Simulation summary

L21 TiFe2Sn
functional: HSEsol
remark: without LO-TO splitting
highest-frequency Γ mode without LO–TO splitting: 303 1/cm

CuS in P63mc, hexagonal, -2.4% equibiaxial strain in (0001)
functional: AM05
near-Fermi-level density of states (DOS, window half-width ≈ 0.4 eV): 0.746 states/eV per atom

ordered Hf1.5Zr1.5Rh2Cu in I4/mmm, tetragonal
functional: LDA (VWN)
remark: doubtful: it includes the strain energy of another functional's geometry
E_mix (ref. Hf3Rh2Cu and Zr3Rh2Cu, both P4/mmm): 0.425 meV per atom

RbKCa2Sb2 in P4mm
functional: WC
remark: doubtful
hole effective mass mh* harmonically averaged over directions: 2.305 m₀

Cu2GeSeTe2 in Cmc21, orthorhombic
functional: r2SCAN
remark: without LO-TO splitting
highest-frequency Γ mode without LO–TO splitting: 229 1/cm

Pd2In3 in P-3m1, trigonal, uniaxial [11-20] strain of +2%, laterally clamped
functional: HSE06
computed VBM–CBM gap: 0.00 eV

RbSnP in P3m1, trigonal
functional: r2SCAN
ΔHf: -0.41 eV per atom

ordered Zr1.5Ti0.5BiAs in P3m1, trigonal
functional: PET-OMat-S (machine-learned potential)
remark: without LO-TO splitting
highest-frequency Γ mode without LO–TO splitting: 267 1/cm

inverse perovskite Ti3InN, +1% equibiaxial strain in (001)
functional: PET-OMat-S (machine-learned potential)
lowest optical-branch frequency at the BZ center (negative for an imaginary mode): 154.5 1/cm

MgGeAs2O8 in C2/m, monoclinic
functional: WC
electron effective mass m*: 0.38 m₀

WVGe2Si2 in Cm, monoclinic
functional: r2SCAN
average V-site bond length (10 nearest neighbors): 2.623 Å

In2Ga3BSb6 in Pmm2, orthorhombic
functional: r2SCAN
remark: without LO-TO splitting
highest-frequency Γ mode without LO–TO splitting: 470 1/cm

AuIn3As2Te2 in P-4m2, tetragonal, sheared by +4.5% between the [110] and [001] axes
functional: PBEsol
strain energy: 5.075 meV per atom
shearing stress (τ): 1.174 GPa

chalcopyrite Ga0.5Al0.5P
functional: r2SCAN
remark: without LO-TO splitting
highest-frequency Γ mode without LO–TO splitting: 447 1/cm

Au in Fm-3m
functional: r2SCAN
near-Fermi-level density of states (DOS, window half-width ≈ 0.2 eV): 0.270 states/eV per atom
⟨vF⟩: 14.27 10⁵ m/s
unscreened plasma energy averaged over polarisation directions: 9.124 eV
orientation-averaged ρλ product: 8.543 10⁻¹⁶ Ω m²
measured: plasma energy = 9.1 eV (Drude plasma energy)

ordered Mg0.4Cd0.6Te in I-4m2, tetragonal
functional: r2SCAN
lowest optical-branch frequency at the BZ center (negative for an imaginary mode): 30.30 1/cm
average ε∞: 6.306
long-wavelength index of refraction (isotropic average): 2.511

Ba2LaTaO6 in C2/m, monoclinic, (001) in-plane biaxial strain of -3%, no out-of-plane cell relaxation
functional: r2SCAN
computed smallest direct gap: 4.282 eV

Cu3O in P6322, on the lattice of Cu3N
functional: LDA (VWN)
near-Fermi-level density of states (DOS, window half-width ≈ 0.2 eV): 0.194 states/eV per atom

NaCl-type CdS, -1% equibiaxial strain in (110)
functional: rVV10
remark: doubtful: the gap is so narrow that the bands may be crossed or inverted
computed VBM–CBM gap: 0.10 eV
measured: unstrained CdS (phase not stated): band gap = 2.4 eV (bulk crystal)

EuOH in R-3m, rhombohedral, (0001) in-plane biaxial strain of -4.5%, no out-of-plane cell relaxation
functional: r²SCANh
maximum spin magnetic moment on a single atom: 5.985 μB
strain energy: 55.08 meV per atom
direction-averaged in-plane stress σip (positive for tension): -16.20 GPa

defect chalcopyrite ZnGa2Se4
functional: LDA
V/N: 22.7 Å^3/atom

TaNbV3Al in R3m
functional: BEEF-vdW
near-Fermi-level density of states (DOS, window half-width ≈ 0.4 eV): 1.130 states/eV per atom
E_mix (ref. Nb2V3Al and Ta2V3Al, both R-3m): 0.505 meV per atom

VCo2 in Immm
functional: PBEsol
K0: 241 GPa

TaNbCSe2 in C2/m, monoclinic
functional: r²SCAN+D3(BJ)+SOC
remark: doubtful: it includes the strain energy of another functional's geometry
ΔHf: -0.93 eV per atom